formula, space group, functional, heat of formation [eV atom⁻¹]
MoBa3O6, "P21/c, #14", HSE06, -2.58
delta-Al3Pd2, -, r²SCAN, -0.80
LaFeRhSi2, I-4m2, r²SCAN, -0.79
NaCsO2, "P63/mmc, #194", r²SCANh, -1.11